1. monoclinic LaMg$_{3}$Pd (space group P2$_{1}$/m, monoclinic): DFT-r2SCAN avg. Bader charge (La) 1.21 e, avg. Bader charge (Mg) 0.59 e, avg. Bader charge (Pd) -2.98 e
2. cubic NbFe$_{4}$Pd (space group F-43m, cubic): DFT-r2SCAN avg. Bader charge (Nb) 1.16 e, avg. Bader charge (Fe) -0.11 e, avg. Bader charge (Pd) -0.72 e
3. monoclinic La$_{3}$Pd$_{4}$Au$_{2}$ (space group C2/m, monoclinic): DFT-r2SCAN avg. Bader charge (La) 1.62 e, avg. Bader charge (Pd) -0.78 e, avg. Bader charge (Au) -0.87 e
4. K3Y2BiO6 (space group C2/m): DFT-r2SCAN avg. Bader charge (K) 0.81 e, avg. Bader charge (Y) 2.17 e, avg. Bader charge (Bi) 1.76 e, avg. Bader charge (O) -1.42 e
5. rhombohedral cobalt orthogermanate (space group R-3m, rhombohedral): r²SCAN+U avg. Bader charge (Co) 1.42 e, avg. Bader charge (Ge) 2.43 e, avg. Bader charge (O) -1.32 e
6. Ge2ON2 (space group Cmc21): DFT-r2SCAN avg. Bader charge (Ge) 2.29 e, avg. Bader charge (O) -1.30 e, avg. Bader charge (N) -1.64 e
7. SrCa2Pd3Pt6 (space group R-3m): DFT-r2SCAN avg. Bader charge (Sr) 1.45 e, avg. Bader charge (Ca) 1.42 e, avg. Bader charge (Pd) -0.22 e, avg. Bader charge (Pt) -0.61 e
8. monoclinic CaAg$_{2}$CuF$_{6}$ (space group P2$_{1}$/c, monoclinic): r²SCAN+U avg. Bader charge (Ag) 0.78 e, avg. Bader charge (Ca) 1.67 e, avg. Bader charge (Cu) 1.45 e, avg. Bader charge (F) -0.78 e
9. orthorhombic Mg$_{6}$CuAg$_{5}$ (space group Cmmm, orthorhombic): DFT-r2SCAN avg. Bader charge (Mg) 1.55 e, avg. Bader charge (Cu) -1.50 e, avg. Bader charge (Ag) -1.56 e
10. orthorhombic YThOsGa (space group Amm2, orthorhombic): DFT-r2SCAN avg. Bader charge (Y) 1.59 e, avg. Bader charge (Th) 1.39 e, avg. Bader charge (Os) -1.92 e, avg. Bader charge (Ga) -1.06 e
11. Y2S3 (space group R-3c): r²SCAN+rVV10 avg. Bader charge (Y) 2.06 e, avg. Bader charge (S) -1.37 e
12. GeV4Te8 (space group F-43m): r²SCAN+rVV10 avg. Bader charge (Ge) 0.35 e, avg. Bader charge (V) 1.14 e, avg. Bader charge (Te) -0.61 e
13. orthorhombic Sc$_{6}$MnIr$_{5}$ (space group Cmmm, orthorhombic): DFT-r2SCAN avg. Bader charge (Sc) 1.60 e, avg. Bader charge (Mn) -0.15 e, avg. Bader charge (Ir) -1.89 e
14. orthorhombic Ag$_{2}$GaAl$_{6}$ (space group Immm, orthorhombic): DFT-r2SCAN avg. Bader charge (Ag) -0.85 e, avg. Bader charge (Ga) -0.45 e, avg. Bader charge (Al) 0.36 e
15. Hf3AuCN (space group P-3m1): DFT-r2SCAN avg. Bader charge (Hf) 1.89 e, avg. Bader charge (Au) -1.49 e, avg. Bader charge (C) -2.17 e, avg. Bader charge (N) -2.00 e
16. hexagonal Sr$_{2}$Mg$_{6}$Ag$_{3}$ (space group P-62m, hexagonal): DFT-r2SCAN avg. Bader charge (Sr) 1.36 e, avg. Bader charge (Mg) 0.79 e, avg. Bader charge (Ag) -2.49 e
17. triclinic C$_{26}$H$_{24}$N$_{2}$O$_{4}$ (space group P-1, triclinic): r²SCAN+rVV10 avg. Bader charge (C) 0.19 e, avg. Bader charge (H) 0.11 e, avg. Bader charge (O) -1.25 e, avg. Bader charge (N) -1.35 e
18. monoclinic Rh$_{7}$Bi$_{4}$S$_{4}$ (space group C2/m, monoclinic): DFT-r2SCAN avg. Bader charge (Rh) -0.02 e, avg. Bader charge (Bi) 0.55 e, avg. Bader charge (S) -0.52 e
19. orthorhombic BaGaF$_{5}$ (space group P2$_{1}$2$_{1}$2$_{1}$, orthorhombic): DFT-r2SCAN avg. Bader charge (Ba) 1.77 e, avg. Bader charge (Ga) 2.19 e, avg. Bader charge (F) -0.79 e
20. HfNbCoSi2 (space group C2/m): DFT-r2SCAN avg. Bader charge (Hf) 1.59 e, avg. Bader charge (Nb) 0.92 e, avg. Bader charge (Co) -0.83 e, avg. Bader charge (Si) -0.84 e
21. orthorhombic Y$_{2}$IrPdSi$_{4}$ (space group Amm2, orthorhombic): DFT-r2SCAN avg. Bader charge (Y) 1.74 e, avg. Bader charge (Ir) -2.62 e, avg. Bader charge (Pd) -1.49 e, avg. Bader charge (Si) 0.16 e
22. tetragonal diiron arsenide (space group P4/nmm, tetragonal): DFT-r2SCAN avg. Bader charge (Fe) 0.37 e, avg. Bader charge (As) -0.74 e
23. devitrite (Na$_{2}$Ca$_{3}$Si$_{6}$O$_{16}$): DFT-r2SCAN avg. Bader charge (Na) 0.90 e, avg. Bader charge (Ca) 1.64 e, avg. Bader charge (Si) 3.33 e, avg. Bader charge (O) -1.67 e
24. rhombohedral ordered Hf$_{0.75}$Zr$_{0.25}$Se$_{2}$ (space group R-3m, rhombohedral): r²SCAN+rVV10 avg. Bader charge (Hf) 2.09 e, avg. Bader charge (Zr) 2.04 e, avg. Bader charge (Se) -1.04 e
25. cubic Dy$_{4}$Rh$_{7}$Ge$_{6}$ (space group Im-3m, cubic): DFT-r2SCAN avg. Bader charge (Dy) 1.67 e, avg. Bader charge (Rh) -0.74 e, avg. Bader charge (Ge) -0.25 e
26. tetragonal K$_{2}$NpS$_{4}$ (space group I4/mmm, tetragonal): r²SCAN+rVV10 avg. Bader charge (K) 0.85 e, avg. Bader charge (Np) 1.97 e, avg. Bader charge (S) -0.92 e
27. orthorhombic La$_{3}$Au$_{4}$Zn$_{4}$ (space group Immm, orthorhombic): DFT-r2SCAN avg. Bader charge (La) 1.60 e, avg. Bader charge (Au) -1.25 e, avg. Bader charge (Zn) 0.05 e
28. Sc8CO3N4 (space group R-3m): DFT-r2SCAN avg. Bader charge (Sc) 1.81 e, avg. Bader charge (C) -2.18 e, avg. Bader charge (O) -1.51 e, avg. Bader charge (N) -1.94 e
29. cubic Cs$_{3}$BiSe$_{3}$ (space group P2$_{1}$3, cubic): r²SCAN+rVV10 avg. Bader charge (Cs) 0.78 e, avg. Bader charge (Bi) 0.83 e, avg. Bader charge (Se) -1.05 e
30. tetragonal Li$_{2}$BaHfS$_{4}$ (space group I-42m, tetragonal): DFT-r2SCAN avg. Bader charge (Li) 0.90 e, avg. Bader charge (Ba) 1.52 e, avg. Bader charge (Hf) 2.16 e, avg. Bader charge (S) -1.37 e
31. monoclinic CuAuSe$_{2}$S$_{2}$ (space group P2$_{1}$/m, monoclinic): DFT-r2SCAN avg. Bader charge (Cu) 0.51 e, avg. Bader charge (Au) 0.27 e, avg. Bader charge (Se) -0.05 e, avg. Bader charge (S) -0.34 e
32. tetragonal MgHf$_{2}$Ga$_{2}$ (space group P4/mbm, tetragonal): DFT-r2SCAN avg. Bader charge (Mg) 1.52 e, avg. Bader charge (Hf) 1.12 e, avg. Bader charge (Ga) -1.88 e